tetragonal intermetallic Pd2NiRu5 (space group I4/mmm) was studied in MS0, where its density of states within about 0.2 eV of the Fermi energy equals 1.192 states/eV per atom.
Al5Sn (space group Cmmm) was studied in GGA-PBEsol, where its density of states within about 0.2 eV of the Fermi energy equals 0.425 states/eV per atom, its intraband plasma frequency ωp (isotropic average) equals 11.44 eV and its direction-averaged ρλ equals 5.597 10⁻¹⁶ Ω m².
TiNbSi2As2 (space group P4mm) was studied in HISS, where its density of states within about 0.2 eV of the Fermi energy equals 0.234 states/eV per atom.
hexagonal lanthanum zinc silicide LaZnSi (space group P-6m2) ((0001) plane strained biaxially by +1%) was studied in HSE, where its density of states within about 0.2 eV of the Fermi energy equals 0.507 states/eV per atom, its average Fermi velocity equals 4.610 10⁵ m/s, its ΔE vs. the undeformed cell equals 2.672 meV per atom and its mean biaxial stress (tension positive) equals 1.902 GPa.
Within HSE, WRuCu2 (space group Ama2) (remark: doubtful) is found to have a density of states within about 0.2 eV of the Fermi energy of 0.497 states/eV per atom.
monoclinic zirconium tin platinum telluride ZrSnPtTe6 (space group Cm) was studied in vdW-DF-C09, where its density of states within about 0.2 eV of the Fermi energy equals 0.304 states/eV per atom.
Within OFR2, hexagonal molybdenum vanadium boride MoVB4 (space group P6/mmm) is found to have a density of states within about 0.2 eV of the Fermi energy of 0.403 states/eV per atom.
Within HSE, Ta2Nb2AsP3 (space group Pmm2) is found to have a density of states within about 0.2 eV of the Fermi energy of 0.087 states/eV per atom.
cubic intermetallic Au7Sn (space group Fm-3m) was studied in HSE12, where its density of states within about 0.2 eV of the Fermi energy equals 0.252 states/eV per atom.
orthorhombic intermetallic AuAgIn3Sn (space group Pmm2) was studied in r²SCAN, where its density of states within about 0.2 eV of the Fermi energy equals 0.350 states/eV per atom.
hexagonal niobium titanium boride NbTiB4 (space group P6/mmm) (fixed ZrTiB4 cell) was studied in mBEEF, where its density of states within about 0.2 eV of the Fermi energy equals 0.276 states/eV per atom.
CrB-type CaSi (space group Cmcm) (-3% uniaxial strain along [100], other dimensions held) was studied in TPSS, where its density of states within about 0.2 eV of the Fermi energy equals 0.469 states/eV per atom, its average Fermi velocity equals 3.953 10⁵ m/s, its ΔE vs. the undeformed cell equals 7.224 meV per atom and its σ_uniaxial (tensile > 0) equals -3.089 GPa.
2H-NbS2 (uniaxial strain ε = +2% along [11-20]) was studied in r²SCAN+D3(BJ), where its density of states within about 0.2 eV of the Fermi energy equals 0.906 states/eV per atom, its ΔE vs. the undeformed cell equals 3.837 meV per atom and its σ_uniaxial (tensile > 0) equals 3.043 GPa.
cubic intermetallic ScHfMo4 (space group F-43m) was studied in LDA, where its density of states within about 0.2 eV of the Fermi energy equals 0.721 states/eV per atom.
tetragonal intermetallic Nb2IrPt5 (space group I4/mmm) (uniaxial ε_[100] = -3%, ε⊥ = 0) was studied in LDA, where its density of states within about 0.2 eV of the Fermi energy equals 0.950 states/eV per atom.
Within r²SCAN, orthorhombic vanadium tungsten carbide V2W2C3 (space group Imm2) is found to have a density of states within about 0.2 eV of the Fermi energy of 0.529 states/eV per atom.